1. ordered Sr0.5Ca0.5LaPd2As2 in C2/m, monoclinic: r²SCAN average distance from Sr to its 12 nearest neighbors 3.276 Å, average distance from Ca to its 12 nearest neighbors 3.257 Å
2. Sr2CaWO6 in C2/m: r²SCAN average distance from Sr to its 12 nearest neighbors 2.930 Å